Crystal  System  Functional  Remark  Result
one N atom on free-standing graphene with a divacancy whose 4 rim atoms each carry one H  at the transition state for passing through  HSE06-D3(BJ) on r2SCAN+rVV10 geometries  -  total m<sub>spin</sub> 1 μ_B
O at an interstitial site near the interface between (11-20)-oriented 4H-SiC and its SiO<sub>2</sub> overlayer  0.8 Å into the amorphous SiO2 from interface 1, bonded to 2 Si at charge +1, bonded to 2 Si at charge -2  HSE06  one site in one model; its rebonding leaves an atom further out short of a bond; the defect moves or rebonds away from this site; its depth differs with its charge  net spin magnetic moment in charge state -1 1 μ_B; shortest bond length of the O atom, to Si, charge state -1 1.583 Å; IAO atomic charge of O for the defect in charge state -1 -0.93 e; peak single-atom spin from Hirshfeld population analysis, on C, in the -1 charge state 0.58 μ_B
oxygen-vacancy–hydrogen complex near the interface of m-HfO<sub>2</sub>(001) grown on a-SiO<sub>2</sub>  0.6 Å into the amorphous SiO2 from interface 1  HSE06  one site in one model  net spin magnetic moment in charge state 0 1 μ_B; shortest bond length of the H atom, to Si, charge state 0 1.507 Å; IAO atomic charge of H for the defect in charge state 0 -0.23 e; peak single-atom spin from Hirshfeld population analysis, on Hf, in the 0 charge state 0.36 μ_B
H interstitial at SiO<sub>2</sub>/polar GaN interfaces  1.5 Å into the amorphous SiO2 from interface 1, the Ga face, (0001), of GaN against SiO2, bonded to 1 O at charge +1, bonded to 1 Ga at charge -1  HSE06  one site in one model  net spin magnetic moment in charge state +1 0.00 μ_B; shortest bond length of the H atom, to O, charge state +1 0.978 Å; IAO atomic charge of H for the defect in charge state +1 0.43 e
an O vacancy with added H near the interface of amorphous HfO2 on amorphous Al2O3  5.0 Å into the amorphous Al2O3 from interface 1  HSE06  one site in one model; the passivant doesn't stay bonded at the defect  net spin magnetic moment in charge state +2 1 μ_B; shortest bond length of the H atom, to O, charge state +2 0.961 Å; IAO atomic charge of H for the defect in charge state +2 0.36 e; peak single-atom spin from Hirshfeld population analysis, on Al, in the +2 charge state 0.28 μ_B
•N≡Ga3 dangling bond with an added H, near the interface of Si<sub>3</sub>N<sub>4</sub> on GaN(1-100)  0.8 Å into the GaN from interface 1  HSE06  one site in one model  net spin magnetic moment in charge state 0 0.00 μ_B
single Ge vacancy in the near-interface region of Al<sub>2</sub>O<sub>3</sub> on (001)-oriented Ge  7.6 Å into the Ge from interface 1, the upper (001) face of Ge against Al2O3, at a site bonded to 4 Ge  HSE06  one site in one model  net spin magnetic moment in charge state -2 0.00 μ_B; shortest Ge-Ge distance across the vacancy in charge state -2 3.09 Å
one Cl atom on defective freestanding ML 1H-MoS<sub>2</sub> (single S vacancy in the top plane)  at the transition state for passing through  HSE06-D3(BJ) on r2SCAN+rVV10 geometries  bonds of the sheet break open; new bonds form within the sheet; the guest pulls one of the sheet's atoms from its place  total m<sub>spin</sub> 1 μ_B; maximum magnitude of an atomic moment opposed to the main moment, PAW-sphere integrated 0.22 μ_B; largest absolute atomic moment inside the PAW augmentation sphere 1.04 μ_B; computed HOMO–LUMO gap at the Γ point in a periodic sheet of 80 atoms 1.10 eV
In vacancy near the interface of Al<sub>2</sub>O<sub>3</sub> on In-terminated InP(001)  6.5 Å into the InP from interface 1, the upper cation-terminated (001) face of InP against Al2O3, at a site bonded to 4 P  HSE06  one site in one model; the defect moves or rebonds away from this site  net spin magnetic moment in charge state -1 0.00 μ_B; shortest P-P distance across the vacancy in charge state -1 2.24 Å
V_In near the interface of Al<sub>2</sub>O<sub>3</sub> with cation-terminated In<sub>0.5</sub>Ga<sub>0.5</sub>As(001)  0.3 Å into the In0.5Ga0.5As from interface 2, the lower cation-terminated (001) face of In0.5Ga0.5As against Al2O3, at a site bonded to 2 As + 3 O  HSE06  one site in one model  net spin magnetic moment in charge state -2 1 μ_B; shortest As-As distance across the vacancy in charge state -2 2.96 Å; peak single-atom spin from Hirshfeld population analysis, on As, in the -2 charge state 0.28 μ_B
O-vacancy defect near the interface of an amorphous La<sub>2</sub>O<sub>3</sub> film on amorphous HfO<sub>2</sub>  2.3 Å into the amorphous La2O3 from interface 1, at a site bonded to 4 La  HSE06  one site in one model  net spin magnetic moment in charge state 0 0.00 μ_B; shortest La-La distance across the vacancy in charge state 0 3.57 Å
O vacancy with added 2 F near the interface of HfO2/SiO2 on Si(001) (model 2)  0.0 Å into the Si from interface 1, the upper (001) face of Si against SiO2  HSE06  one site in one model  net spin magnetic moment in charge state 0 0.00 μ_B
Si on Al's site near the interface of Al2O3 on Si(001)  2.5 Å into the amorphous Al2O3 from interface 2, the lower (001) face of Si against Al2O3, at a site bonded to 4 O  HSE06  one site in one model  net spin magnetic moment in charge state +1 0.00 μ_B; shortest bond length of the Si atom, to O, charge state +1 1.594 Å; IAO atomic charge of Si for the defect in charge state +1 1.80 e
complex of hydrogen with germanium-site boron close to where GeO<sub>2</sub> meets (001)-oriented Ge  3.6 Å into the Ge from interface 1  HSE06  one site in one model  net spin magnetic moment in charge state -1 1 μ_B; peak single-atom spin from Hirshfeld population analysis, on Ge, in the -1 charge state 0.39 μ_B
a Si vacancy near the interface of SiO2 on Si0.75Ge0.25(110) strained to Si  2.9 Å into the Si0.75Ge0.25 from interface 1, at a site bonded to 2 Ge + 2 Si  HSE06  one site in one model; the carrier is trapped on other atoms nearby  net spin magnetic moment in charge state -1 1 μ_B; minimum Si-Ge distance across the vacancy (q = -1) 2.66 Å; peak single-atom spin from Hirshfeld population analysis, on Si, in the -1 charge state 0.41 μ_B
B substituting for the Si of a Si dangling bond with three N back-bonds near the interface of Si<sub>3</sub>N<sub>4</sub> on the polar faces of Al<sub>0.25</sub>Ga<sub>0.75</sub>N  5.1 Å into the amorphous Si3N4 from interface 2, the N face, (000-1), of Al0.25Ga0.75N against Si3N4  HSE06  one site in one model  net spin magnetic moment in charge state 0 0.00 μ_B; shortest bond length of the B atom, to N, charge state 0 1.426 Å; IAO atomic charge of B for the defect in charge state 0 0.40 e